PET-MAD-S 1.6 (machine-learned potential) gives a (10-10) slab of Cu1 Ni1 Sb2 [P-3m1, #164] (7.0 Å slab) a surface energy per unit area of 0.72 J m⁻².

r²SCAN gives a (110) slab of Mo4 Nb4 W3 [C2/m, #12] (13.3 Å slab) a surface energy per unit area of 3.08 J m⁻².